Calculated properties

NaLiI6O16 [P-4], (100)-plane biaxial strain: +1.6% by HSE06@PBE (remark: doubtful: the cells may differ in a second way, such as a distortion that only some of them made, so their differences needn't come from the stated change) → theoretical band gap 4.33 eV
In3GaN4 [P3m1], (0001)-plane biaxial strain: +1%, cell clamped out of plane by GFN1-xTB (tight binding) → energy relative to the unstrained cell 1.789 meV/atom, mean in-plane stress, positive in tension 1.738 GPa
Zr6CN3 [R3], uniaxially strained by +2.25% along [0001], zero transverse strain by PET-MAD-S 1.6 (machine-learned potential) → energy relative to the unstrained cell 7.162 meV/atom, uniaxial stress, positive in tension 6.927 GPa
Cs5RbMn2O5 [Cm] by PBE+U → largest spin moment on one atom 4.430 μB
GaAl5Sb3As3 [Pm], under uniaxial strain of +1% in the [001] direction by HSE06@PBE → theoretical band gap 1.16 eV
TiSiO4 [P21] by DFT (r2SCAN) (remark: doubtful) → mean electron mass 2.29 m_e
InGaO3 [R-3], at 16 gigapascals by HSE06@PBE → theoretical smallest direct gap 4.112 eV; vs observed: InGaO3 (β-Ga2O3 type, C2/m) at ambient pressure: band gap = 3.3 eV (approximate)
In3GaSe2S2 [P3m1], (0001)-plane biaxial strain: -1.5% by PET-OMat-S+D3(BJ) (machine-learned potential) → volume 26.1 Å³/atom
PF4Br [P4/nmm] by DFT (PBE) → theoretical smallest direct gap 2.118 eV
Zn2NCl [P3m1], +2% biaxial strain in the (0001) plane by PET-MAD-S 1.6+D3(BJ) (machine-learned potential) → energy relative to the unstrained cell 8.426 meV/atom, mean in-plane stress, positive in tension 4.021 GPa
monoclinic AlGaO3 [C2/m] by DFT (PBE) → volume 10.4 Å³/atom
LiBiI4 [Imma] by DFT (PBE) → mean electron mass 0.40 m_e